DFT results

r²SCAN run on Ge dangling bond back-bonded to three Ge atoms near the SiO2/Ge(001) interface, 1.1 Å into the Ge from interface 2, total charge 0, reaction: Ge• + H2O → Ge-OH + H (remark: one path at one site in one model; the released atom ends up bonded, not free; not checked against measurements) finished: energy of the initial state with respect to the neutral dangling bond plus free H2O = -0.46 eV, final-state energy, EFS, with the bare neutral dangling bond and H2O in the gas phase as the energy zero = 0.60 eV
r²SCAN+rVV10 run on Zn at the coherent interface of Cu(111) with two sheets of h-BN, one solute atom per 0.66 nm², matched at 1:1 surface cells, rotated by 0°, BN strained by 0.7% and 0.7% (remark: not checked against measurements; an idealized interface, with no sites tried inside the BN) finished: impurity segregation energy from substitutional solution in bulk copper, energetically most favourable site (negative if bound) = -0.19 eV
r²SCAN run on amorphous indium gallium zinc oxide with an atomic ratio of In:Ga:Zn = 1:4:1, O atom (bonded to 2 In and 1 Ga; 3.40 Å from the defect) at an O vacancy holding one H (charge +1; as H on metal; the missing O was bonded to 2 Ga and 1 Zn; nearest metals Ga at 1.9 Å, Ga at 1.9 Å, Zn at 2.3 Å, Zn at 3.6 Å and Zn at 3.7 Å) (remark: such values missed their lab check; a learned potential made the glass) finished: oxygen-17 quadrupolar coupling C_Q = 5.21 MHz, EFG tensor asymmetry = 0.48
r²SCAN run on amorphous indium gallium zinc oxide with an atomic ratio of In:Ga:Zn = 3:1:1, Ga atom (bonded to 4 O; 2.57 Å from the defect) at interstitial H (charge +1; as a hydroxyl; nearest metals In at 2.5 Å, Ga at 2.6 Å, In at 2.7 Å, In at 2.7 Å and In at 2.7 Å) (remark: not checked against measurements; a learned potential made the glass; without the cell's charged background, about 0.2 eV higher per unit of positive charge; with the core hole its sign may differ) finished: initial-state Ga 1s binding energy relative to the average for gallium in the defect-free film = -0.30 eV, Ga 1s BE shift (initial state only, same atom, defective minus pristine) = 0.08 eV
PBEsol ΔSCF on r²SCAN geometries run on baddeleyite-type HfO2, O–Nb defect pair (O_i–Nb_Hf), charge -1, atom: Nb with 8 O at 1.94 to 2.44 Å, part of the defect (remark: such values missed their lab check, which had only other elements) finished: Nb 3d BE shift referenced to the niobium-on-hafnium defect with charge +1 = -0.76 eV
LAK on r²SCAN geometries run on amorphous indium gallium zinc oxide with an atomic ratio of In:Ga:Zn = 2:3:1, H atom (neighbours Ga at 1.62 Å (which has 3 O), Ga at 1.98 Å (4 O); nearest O at 2.58 and 2.62 Å) at an O vacancy holding one H (charge 0; as H on metal; the missing O was bonded to 1 In and 2 Ga; nearest metals Ga at 1.8 Å, Ga at 2.0 Å, In at 2.5 Å, In at 2.6 Å and Ga at 3.5 Å) (remark: not checked against measurements; a learned potential made the glass; it may ionize in a larger cell; this form is never the stable one in HSE06) finished: ¹H a_iso = 15.3 MHz, ¹H hyperfine coupling tensor principal component (smallest in magnitude) = 12.7 MHz, intermediate-magnitude principal value of the ¹H hyperfine tensor = 13.0 MHz, A_max(¹H) (hyperfine principal value of largest magnitude) = 20.2 MHz
r²SCAN-D4/SMD//B3LYP-D4 run on wet-etch step in which HF2⁻(aq) cleaves the Si-Si bond of SiH3-SiH3 (cluster model of Si), 1 further explicit water, etchant at 1 mol/L, associative path (remark: this method missed its lab check; the change with temperature is unreliable; with so few waters the barrier may be far off) finished: log10(k_Eyring/s⁻¹) per bond at 80 °C with 1 mol/L etchant = -1.2
PBEsol on r²SCAN geometries run on ScAl in Pm-3m, Nb diffusing by the vacancy mechanism, on Sc's site, paired with a vacancy of Sc (remark: not checked against measurements) finished: solute–vacancy binding enthalpy at 0 K (positive when the pair is bound) = 0.16 eV